DFT results

crystal, symmetry, case, functional, remark, result
Al6PAsSb4, "P1, no. 1", "neutral aluminum on the phosphorus site, supercell of 48 atoms", HSE06+SOC, -, computed largest eigenvalue gap in the neighborhood of the Fermi level 0.780 eV
Zr2Hf3S2Se8, "Cm, no. 8", "two-dimensional (2D) nanosheet, N = 2 layers", r²SCAN+D3(BJ), -, IP 6.00 eV
Zn2AuBaGe, "I4mm, no. 107", "silver atom occupying a gold lattice site, sublattice concentration 1/5", BEEF-vdW, -, substitution energy 0.75 eV
Ga2Tb, "P6/mmm, no. 191", -, PBEsol+U+SOC, -, electronic DOS in a window of about ±0.2 eV centered on the Fermi energy 0.467 states/eV per atom; maximum local spin moment 5.925 μ_B; largest magnitude of the atomic orbital moment μL 1.457 μ_B
Al5CuPtCo(110) slab, "P4mm, no. 99", film 4.0 angstroms in thickness, HSE12s, doubtful, vacuum work function 4.44 eV
ScCu3Ga2, P63/mmc, "(10-10) surface, 3.6 Å film", r2SCAN, -, average distance from each atom to its closest neighbor 2.482 Å; vertical distance between the film's topmost and bottommost nuclei 2.381 Å; minimum interatomic distance 2.386 Å
Pt12WMg3, "P4/mmm, no. 123", "neutral platinum vacancy defect (site 2 of 5), vs. pure elements, 32 atoms/cell", r²SCAN+SOC, -, E_form 1.56 eV
SiSn, Cm, "Ga substituting for Sn (next to 4 Si), 25% Ga", BLYP, -, electronic DOS in a window of about ±0.4 eV centered on the Fermi energy 0.242 states/eV per atom
TiAl3-type InPd3, "I4/mmm, no. 139", "beryllium atom occupying a palladium lattice site (site 2 of 2), sublattice concentration 1/24", r2SCAN, -, substitution energy 0.60 eV
Nb2SrBa3O9, "P-3m1, no. 164", "rhenium atom occupying a niobium lattice site, 25% Re substitution", HSE06, -, computed largest eigenvalue gap in the neighborhood of the Fermi level 1.880 eV; computed highest occupied to lowest unoccupied eigenvalue gap 0.645 eV; net magnetic moment of the simulation cell (spin only) 1.998 μ_B; maximum local spin moment 1.563 μ_B
Ge2HfTiO6, R3m, "(11-20) surface, 5.6 Å film", HSE06, -, average distance from each atom to its closest neighbor 1.820 Å; vertical distance between the film's topmost and bottommost nuclei 6.891 Å; minimum interatomic distance 1.753 Å
Al5AsSe4, Immm, -, LDA, -, atomic volume 18.9 Å^3/atom